Within PBEsol, Ti2TaVS8 (space group Cmm2) is found to have a distance from vanadium to the furthest atom in its first coordination sphere of 2.421 Å.

Within PBEsol, Y2GaVO7 (space group Cm) (-1.5% uniaxial strain along [010]) is found to have a distance from vanadium to the furthest atom in its first coordination sphere of 1.741 Å and a mean lateral strain ε_lat of 0.548 %.

Within PBEsol, orthorhombic TiVO4 (titanium vanadium oxide) (space group Cmmm, #65) ((100) in-plane biaxial strain of -1.2%) is found to have a distance from vanadium to the furthest atom in its first coordination sphere of 1.936 Å and a perpendicular strain ε⊥ along the (100) normal of 0.440 %.

Within PBEsol, orthorhombic VO2 (vanadium dioxide) (space group Pnma, #62) is found to have a distance from vanadium to the furthest atom in its first coordination sphere of 1.940 Å.

Within r2SCAN, monoclinic TaVO5 (tantalum vanadium oxide) (space group P21/m, #11) (at 10 GPa) is found to have a distance from vanadium to the furthest atom in its first coordination sphere of 1.973 Å and a relative volume change of -4.992 %.

Within r2SCAN, orthorhombic V2H (divanadium hydride) (space group C222, #21) ((100) in-plane biaxial strain of -1.6%) is found to have a distance from vanadium to the furthest atom in its first coordination sphere of 1.760 Å and a perpendicular strain ε⊥ along the (100) normal of 1.567 %.

VWC (space group Pmn21) (-0.8% uniaxial strain along [100]) was studied in PBE, where its distance from vanadium to the furthest atom in its first coordination sphere equals 2.060 Å and its mean lateral strain ε_lat equals 0.223 %.